Calculated properties

Within rev-vdW-DF2, the band of the symmetric Hf-N stretch of NH bonded to two Hf and Mo (mixed with the antisymmetric Hf-O stretch of O bonded to two Hf and Mo; one mode per cell) at the reacting site after the step N-H* + MoO2Cl2 → N-MoO2Cl* + HCl on aminated monoclinic HfO2(001) with 3.8 bridging NH2 and 3.8 bridging OH per nm² (1.1 nm² supercell) (remark: not checked against measurements; the product may have lower forms; less sure, as it couples to atoms that were held) is found to have an out-of-plane IR intensity per cell of 0.8 km/mol.
Within r²SCAN, Fe_Al substitutional defect at a 90° Shockley partial with As core in cubic AlAs [No. 216] (Burgers vector 1/6⟨112⟩, line along ⟨110⟩, glide plane (111), core structure: glide set, with the double-period reconstruction, one defect per 16.1 Å of line) is found to have a shortest interatomic distance from Fe in the bulk crystal (charge state -1) of 2.45 Å, a Löwdin atomic charge on Fe in the bulk (q = -1) of 0.98 e and a Hirshfeld μ(Fe), bulk site, charge state -1 of 3.38 μB.
An ordered monolayer of the phosphonic acid C12H27O3P (R-PO(OH)2 → RPO3H* + ½ H2, R = dodecyl) on pristine Pd(111) was studied in BEEF-vdW on rev-vdW-DF2 geometries (remark: not checked against measurements; r2SCAN+rVV10's magnetism here may be an artefact; a small difference, which magnifies errors; at one density or more, without spin, though the layer may be magnetic), where its ΔE_rxn per additional molecule for a coverage change from 3.81 to 4.36 nm⁻² (exothermic if negative) equals -0.1 eV and its ΔE_rxn per additional molecule for a coverage change from 4.36 to 5.09 nm⁻² (exothermic if negative) equals 0.9 eV.
Within HSE06, Se on O's site in beta-Ga2O3 [C2/m] (charge +3, spin 1/2, on the O site with 3 Ga at a mean 1.91 Å, about C1 symmetry, nucleus: Ga with 5 O at 1.89 to 2.03 Å and 1 Se at 2.63 Å, 2.63 Å from the atom with the most spin) (remark: this charge is never the stable one; the isotropic part lacks core polarization) is found to have a smallest-magnitude principal value of the ⁶⁹Ga hyperfine tensor of -16.7 MHz, a ⁶⁹Ga A-tensor eigenvalue of intermediate magnitude of -36.6 MHz and a ⁶⁹Ga principal hyperfine coupling constant (largest in magnitude) of -37.6 MHz.
polar orthorhombic (Pca21) ZrO2 with Ce on 12.5% of the cation sites ((001) epitaxial film, biaxial strain of +2%, alloy modelled by one Zr28Ce4O64 SQS, spatially uniform switching via a tetragonal structure) was studied in PBEsol (remark: not checked against measurements), where its energy difference between the reversed and initial states at fixed dopant positions equals 2.1 meV per formula unit and its ferroelectric polarization P_s along c, half of the total reversal 2P_s equals 41.1 μC/cm².
Within DD-PBE0 on HSE06 geometries, interstitial Fe in zinc-blende GaAs [F-43m] (charge +2, spin 2, about C3v symmetry, nucleus: As with 4 Ga at 2.43 to 2.46 Å, 4.7 Å from the atom with the most spin, mean of 3 alike) (remark: the isotropic part lacks core polarization) is found to have a Fermi contact hyperfine constant of ⁷⁵As of 2.61 MHz and an axial component T of the As-75 hyperfine tensor (A∥ = a_iso + 2T) of 0.82 MHz.
Within RPBE//r2SCAN+rVV10, the removal of one surface atom as AuF(g) on F-covered Au(100) at a coverage of 23.8 F atoms/nm², starting from the clean surface (surface unit cell of 1.34 nm²) (remark: not checked against measurements; a rebuilt layer, which a real surface needn't reach; an upper bound) is found to have a lowest-energy removal cost among the sites examined, any ligands taken off the surface of 2.32 eV.
The etch step *Zn + *SH + HF(g) + H2O(g) → *Zn-F + H2O(g) + H2S(g) (HF turning SH into H2S, with H2O as the proton's relay) on sphalerite-type ZnS(110) with one H2S per topmost Zn, of which one third are split into SH and H (surface unit cell of 1.22 nm²) was studied in ωB97M-V//r2SCAN+rVV10 (remark: not checked against measurements; the product is barely a minimum; the reference surface relaxed to a lower form), where its reaction energy from the separated reactants to the adsorbed products, before desorption equals 0.20 eV.
gaseous Sb(vinyl)2 (name: divinylantimony) was studied in binary-encounter-Bethe (BEB) theory on G0W0 levels//ωB97X-D3(BJ) (remark: not checked against measurements), where its total electron-impact ionization cross section Q_ion(50 eV) equals 15.5 Å², its total electron-impact ionization cross section Q_ion(70 eV) equals 15.7 Å², its total electron-impact ionization cross section Q_ion(100 eV) equals 14.8 Å², its total electron-impact ionization cross section Q_ion(200 eV) equals 11.2 Å², its total electron-impact ionization cross section Q_ion(500 eV) equals 6.33 Å² and its total electron-impact ionization cross section Q_ion(1000 eV) equals 3.78 Å².
An O atom (neighbours Zn at 1.89 Å (which has 4 O), Zn at 1.98 Å (4 O), Zn at 2.04 Å (3 O), Zn at 2.14 Å (4 O); 2.98 Å from the defect) at interstitial H (charge -1; as H on metal; nearest metals Zn at 1.6 Å, Zn at 1.8 Å, Ga at 3.2 Å, Ga at 3.4 Å and Zn at 3.5 Å) in gallium zinc oxide (amorphous, 1 Ga per 2 Zn) was studied in r²SCAN (remark: such values missed their lab check; a learned potential made the glass; usually not the lowest form at this charge; includes a lasting rearrangement of the glass; the sign means little, as η is near 1), where its ¹⁷O quadrupole coupling constant (C_Q) equals -1.87 MHz and its EFG asymmetry parameter η equals 0.97.
An O atom (in a molecule with no bond to the surface; bonded to C; accepting an H bond from N) of intact adsorbed acetic acid on a-Si3N4 with 4.3 NH2 sites and 4.3 NH sites per nm² of surface (θ = 0.86 nm⁻²) was studied in r2SCAN+rVV10 (remark: one small patch, and a learned potential made the glass; the surface is metastable, as it has a lower form), where its bond distance R(O–C) equals 1.22 Å, its H···A distance as acceptor A in N–H···A equals 1.90 Å and its vertical distance above the highest heavy atom of the adsorbate-free surface equals 0.5 Å.
An O atom (in CHO; bonded to C, and to Si of the surface) of reacted CO (turned into CH2NO (with NH2 from the slab, on Si)) on α-cristobalite SiO2(101) with a surface NH2 density of 4.9 nm⁻² (θ = 0.61 nm⁻²) was studied in r2SCAN+rVV10 (remark: one of several forms of this termination; the surface is metastable, as it has a lower form; other products may be lower), where its bond distance R(O–C) equals 1.34 Å, its adsorbate–surface O–Si bond length equals 1.65 Å and its vertical distance above the highest heavy atom of the adsorbate-free surface equals -0.1 Å.
a shorted capacitor of polar (Pca21) Hf0.5Zr0.5O2 (001) between Ti-ended TiN(111) electrodes (8 cation planes thick, ordered alloy, rock-salt TiN strained to fit the film, abrupt single-domain model, polarization counted from cubic fluorite, polarized from bottom to top, with one added O atom in the top electrode, one per 79 Å², neutral cell, planes counted from the interface that the polarization points away from) was studied in r2SCAN+rVV10 (remark: not checked against measurements; an electrode reconstructed; the defect may be spread over several sites; the film became distorted at an interface), where its mean QTAIM charge of the cations in cation plane 1 equals 2.19 e, its mean QTAIM charge of the cations in cation plane 2 equals 2.67 e, its mean QTAIM charge of the cations in cation plane 3 equals 2.67 e, its mean QTAIM charge of the cations in cation plane 4 equals 2.67 e, its mean QTAIM charge of the cations in cation plane 5 equals 2.67 e and its mean QTAIM charge of the cations in cation plane 6 equals 2.64 e.
Within r2SCAN+rVV10 on rescaled rev-vdW-DF2 geometries, H in place of one W atom 3.1 Å below the Si-terminated tetragonal WSi2(112) surface (H sits at the side of the vacancy, whose formation is included) (remark: the same calculation in rev-vdW-DF2 missed its lab check on pure metals) is found to have an E_sub(H_W), references ½ H2 gas and solid W of 3.02 eV and an energy of segregation from the corresponding site 5.1 Å deep to this site (negative if favorable) of -0.56 eV.
the unimolecular gas-phase decomposition of Mn(CF3)(CO)4 to Mn(CF3)(CO)3 + CO was studied in B2GP-PLYP-D3(BJ)//ωB97X-D3(BJ) (remark: not checked against measurements), where its bond strength (BDE, 0 K) equals 1.72 eV.
The etch step *TiCl + *O + HF(g) + H2O(g) → *TiCl-F + *O-H + H2O(g) (HF splitting its H-F bond over TiCl and O, with H2O as the proton's relay) on chlorine-covered rutile TiO2(110) with 2.6 on-top and 2.6 bridge-site Cl atoms per nm² (surface unit cell of 1.15 nm²) was studied in RPBE//r2SCAN+rVV10 (remark: not checked against measurements; includes the strain of a crowded layer; sensitive to the slab's thickness), where its initial-state coadsorption energy E_coads for both molecules (negative values indicate binding) equals -0.52 eV.
aqueous HF/H3PO4 etching of the B–O bond of BF2-OSi(OH)3 (borosilicate glass cluster model) (microsolvated by 3 additional H2O, c(preassociated etchant) = 1 mol/L, associative path) was studied in LC-ωPBE-D3(BJ)/SMD//B3LYP-D4 (remark: this method missed its lab check; no saddle was found, so a constrained structure stands in for it), where its Gibbs free energy of TS3 (B-O bond cleavage) relative to the separated reactants at 25 °C equals 43.4 kJ mol⁻¹.
Within r²SCAN, Sn migration by the interstitial mechanism in CaF2 [Fm-3m] (path: the lowest for long-range travel, charge +2) (remark: depends on the cell's size; a rival form or path lies close; not checked against measurements) is found to have a minimum eigenvalue of ΔP_ij = P_ij(saddle) − ⟨P_ij(ground state)⟩, averaged over orientations, P being the elastic dipole tensor (positive for expansion) of -0.4 eV, an intermediate principal component of the activation elastic dipole, saddle point minus orientation-averaged ground state (positive if it expands the crystal) of 1.9 eV and a largest principal value of the saddle-point elastic dipole tensor relative to the orientationally averaged ground-state dipole tensor (positive for lattice expansion) of 7.6 eV.
Within LAK ΔSCF on r2SCAN geometries, an O atom (neighbours Ga at 1.95 Å (which has 5 O), In at 2.09 Å (4 O), In at 2.32 Å (5 O), In at 2.39 Å (6 O); 2.66 Å from the defect) at an O vacancy holding one H (charge +1; as H on metal; the missing O was bonded to 2 In and 2 Ga; nearest metals Ga at 1.9 Å, Ga at 2.2 Å, In at 2.4 Å, In at 2.4 Å and Zn at 3.5 Å) in a-InGaZnO (In:Ga:Zn = 2:3:1) (remark: not checked against measurements; a learned potential made the glass; without the cell's charged background, about 0.2 eV higher per unit of positive charge) is found to have a ΔBE(O 1s) relative to the O mean in the defect-free film of 0.03 eV.
The complex formed by Sr incorporated on the La sublattice and the H interstitial in A-La2O3 (charge 0, atom: Sr with 7 O at 2.35 to 2.97 Å and 1 H at 2.36 Å, part of the defect) was studied in PBEsol ΔSCF on r2SCAN geometries (remark: such values missed their lab check, which had only other elements), where its Sr 3d core-level binding energy shift relative to substitutional Sr on the La site in charge state -1 equals 0.10 eV.
Within r2SCAN+rVV10, one Sr atom on free-standing monolayer h-BN with a 21.8° tilt boundary of pentagons and heptagons, with N-N bonds (remark: not checked against measurements) is found to have a permeation barrier through the sheet from the upper side, relative to the adsorption site where the atom lands of 4.59 eV and a crossing barrier from the lower face to the upper face, with the landed adatom as initial state of 5.33 eV.
Within optB88-vdW//rev-vdW-DF2, the reaction 1/4 [CuCl]4(g) + SiH(CH3)3(g) → Cu(s) + SiCl(CH3)3(g) + 1/2 H2(g) (remark: this method missed its lab check, putting depositions too far uphill) is found to have a reaction energy from total electronic energies of -1.12 eV, a Gibbs free energy of reaction at 200 °C and 1 bar partial pressure of each gas of -1.16 eV, a Gibbs free energy of reaction at 300 °C and 1 bar partial pressure of each gas of -1.17 eV and a Gibbs free energy of reaction at 400 °C and 1 bar partial pressure of each gas of -1.18 eV.
Mg substituting for Si at the coincidence interface of Si-terminated CoSi2(111) with N-terminated WC-type TaN(0001) (one solute atom per 0.86 nm², matched at 7:12 surface cells, rotated by 10.9°, TaN strained by -2.2% and -2.2%) was studied in RPBE (remark: the same calculation in r2SCAN missed its lab check; an idealized interface, with no sites tried inside the TaN; a lower structure may exist; the clean interface may be only metastable; the conductor would break within itself first; the fracture surfaces are metastable), where its change in ideal work of separation per segregant atom, Rice-Wang thermodynamic model, segregant on the TaN fracture surface (negative if embrittling) equals -0.87 eV.
Within DD-RSH-CAM, Sr incorporated on the Al sublattice in cubic InAl3P4 [No. 215] (ordered alloy) (remark: this method missed its lab check) is found to have a highest stable charge q of 1 e and a lower end of the stable charge-state range of -1 e.